With PBEsol+SOC, we obtain for Mn5B6 [Cmmm] (spins ferromagnetic) a mean density of states in a window of roughly ±0.4 eV centred on E_F of 0.601 states/eV per atom and a maximum absolute site-resolved orbital moment m_orb of 0.018 μ_B.
Calculations on TaPtGe [P21/m] with r2SCAN+SOC yield a mean density of states in a window of roughly ±0.2 eV centred on E_F of 0.357 states/eV per atom.
With r²SCAN, we obtain for tetragonal MnPt5Sb [P4/mmm] (with the lattice vectors of MnCu5Sb) a net magnetic moment μ of 0.6 μB per atom.
With PBEsol, we obtain for tetragonal Pt5Sn2 [P4/mmm] a mean density of states in a window of roughly ±0.2 eV centred on E_F of 0.200 states/eV per atom, an arithmetic mean of the Voigt and Reuss shear moduli of 68.18 GPa, a Hill-averaged Young's modulus of 183.6 GPa, a C11 of 265.0 GPa, a C12 of 165.6 GPa and a C13 of 168.7 GPa.
With DD-RSH-CAM, we obtain for tetragonal PdN2F14 [I4/m] a calculated electronic band gap of 9.6 eV.
With B3PW91, we obtain for InGaWO6 [P-31c] (-1.5% uniaxial strain along [0001], other dimensions held) a calculated electronic band gap of 4.5 eV.
Calculations on SnHg3STe3 [P3m1] with PBEsol yield a ΔE_f of -0.2 eV per atom.
With HSE06, we obtain for orthorhombic CaGa2Se2Te2 [Cccm] (under biaxial strain of +3.6% in the (001) plane, other dimensions fixed) a calculated electronic band gap of 1.8 eV.
Calculations on cubic Mo3Rh [Pm-3n] (ε_biax = +1.5% in the (110) plane) with MACE-MPA-0 (machine-learned potential) yield a mean atomic volume of 16 Å³ per atom.
Calculations on Ru4CoIr7 [C2] with r²SCAN yield a mean density of states in a window of roughly ±0.4 eV centred on E_F of 0.926 states/eV per atom.
With r²SCAN, we obtain for TiIr [Pm-3m] (at 8 GPa) an a of 3.074 angstrom, a ρ of 13.72 g/cm³, a mean nearest-neighbour distance of 2.662 angstrom, a shortest Ir nearest-neighbour distance of 2.662 angstrom, a longest center-to-vertex distance in the Ir coordination polyhedron of 2.662 angstrom and a relative volume variation of -3.146 %.
Calculations on triclinic C22H12Se4 [P-1] with HSE06+D3(BJ) yield a calculated minimum direct band gap of 2.378 eV and a hole effective mass (harmonic mean over directions) of 2.206 m_0.